Computed values

With ωB97M-V/SMD//B3LYP-D4 with no outer waters, we obtain for the water-solvated [CrO(O2)2(H2O)] complex (roughly pentagonal pyramidal, singlet, ligand bound by 4 O; ligand, in any protonation state: peroxide) an IAO charge on Cr of 1.39 e, an average IAO charge per O2 ligand of -0.65 e, a net IAO charge on the coordinated water molecule of 0.23 e, an IAO-derived charge on the oxo (=O) ligand of -0.33 e and a net atomic charge of the most positive H from IAO population analysis of 0.455 e.
With ωB97M-V/SMD//B3LYP-D4 with no outer waters, we obtain for aqueous-phase [CrO3Cl]− (tetrahedrally coordinated, S = 0 state) an IAO charge on Cr of 1.31 e, a partial charge of the coordinated chlorine atom in the intrinsic atomic orbital basis of -0.47 e and an average net charge per oxo ligand from IAO population analysis of -0.61 e.
Calculations on [CrCl(H2O)5]2+ in water (octahedral quartet, three unpaired electrons) with ωB97M-V/SMD//B3LYP-D4 with no outer waters yield an IAO charge on Cr of 1.52 e, a partial charge of the coordinated chlorine atom in the intrinsic atomic orbital basis of -0.55 e, an average H2O ligand charge (IAO) of 0.21 e, a net atomic charge of the most positive H from IAO population analysis of 0.454 e and a spin population at the Cr center of 2.94.
Calculations on aqueous [CrF(H2O)5]²⁺ (octahedral, quartet) with ωB97M-V/SMD//B3LYP-D4 with no outer waters yield an IAO charge on Cr of 1.63 e, a partial charge of the coordinated fluorine atom in the intrinsic atomic orbital basis of -0.63 e, an average H2O ligand charge (IAO) of 0.20 e, a net atomic charge of the most positive H from IAO population analysis of 0.452 e and a spin population at the Cr center of 2.89.
Calculations on the water-solvated [CrO2Cl2(H2O)2] complex (dist. oct., spin mult. 1) with ωB97M-V/SMD//B3LYP-D4 with no outer waters yield an IAO charge on Cr of 1.25 e, an IAO charge per coordinated Cl (avg.) of -0.43 e, an average net charge per oxo ligand from IAO population analysis of -0.30 e, an average H2O ligand charge (IAO) of 0.11 e and a net atomic charge of the most positive H from IAO population analysis of 0.426 e.
Calculations on aqueous-phase [CrF4(H2O)2]− (octahedral quartet, three unpaired electrons) with ωB97M-V/SMD//B3LYP-D4 with no outer waters yield an IAO charge on Cr of 1.62 e, an IAO charge per coordinated F (avg.) of -0.72 e, an average H2O ligand charge (IAO) of 0.13 e, a net atomic charge of the most positive H from IAO population analysis of 0.434 e and a spin population at the Cr center of 2.83.
With ωB97M-V/SMD//B3LYP-D4 with no outer waters, we obtain for [Cr(NH3)6]³⁺ in aqueous solution (octahedral quartet, three unpaired electrons) an IAO charge on Cr of 1.48 e, a mean IAO partial charge per coordinated ammonia molecule of 0.25 e, a net atomic charge of the most positive H from IAO population analysis of 0.349 e and a spin population at the Cr center of 3.11.
With ωB97M-V/SMD//B3LYP-D4 with no outer waters, we obtain for [Cr(C3H2O4)(H2O)4]⁺ in aqueous solution (octahedral, quartet, ligand bound by 2 carboxyl O; ligand, in any protonation state: malonate) an IAO charge on Cr of 1.56 e, an intrinsic atomic orbital charge on the malonate ligand of -1.32 e, an average H2O ligand charge (IAO) of 0.19 e, a net atomic charge of the most positive H from IAO population analysis of 0.449 e and a spin population at the Cr center of 2.92.